DFT results

According to dielectric-dependent range-separated hybrid r²SCAN, adjacent substitutional niobium (on the molybdenum site) and fluorine (on the sulfur site) in free-standing monolayer 2H-MoS2 (remark: a charge is only barely stable) has a favoured charge state q for EF in the middle of the gap of 0.00 e, a highest stable charge state of 1 e and a most negative stable charge state of -1 e.